Computed values

Compound & Symmetry & Theory & Refractive index in r2SCAN & Birefringence in r2SCAN \\
\hline
orthorhombic NaInTi$_2$O$_6$ & Pmc2$_1$ & r2SCAN, on the structure from r2SCAN, of the electrons alone, at long wavelengths & 2.368 & 0.058 \\
KBeAs & Pnma & r2SCAN, on the structure from HSE06, of the electrons alone, at long wavelengths & 2.308 & 0.580 \\
tetragonal ordered In$_{0.5}$Al$_{0.5}$F$_2$ & I4/mcm & r2SCAN, on the structure from r2SCAN, of the electrons alone, at long wavelengths & 1.786 & 0.225 \\
trigonal La$_4$O$_5$Te & P$\bar{3}$m1 & r2SCAN, on the structure from HSE06, of the electrons alone, at long wavelengths & 2.319 & 0.037 \\
rhombohedral AgAu$_3$Se$_2$ & R$\bar{3}$m & r2SCAN, on the structure from r2SCAN+rVV10, of the electrons alone, at long wavelengths & 3.229 & 0.416 \\
rhombohedral BaSrNH & R3m & r2SCAN, on the structure from r2SCAN+rVV10, of the electrons alone, at long wavelengths & 2.390 & 0.165 \\
tetragonal LuBi$_2$O$_4$Cl & P4/mmm & r2SCAN, on the structure from HSE06, of the electrons alone, at long wavelengths & 2.250 & 0.134 \\
tetragonal ordered GaSb$_{0.5}$P$_{0.5}$ & P$\bar{4}$m2 & r2SCAN, on the structure from HSE06, of the electrons alone, at long wavelengths & 3.561 & 0.033 \\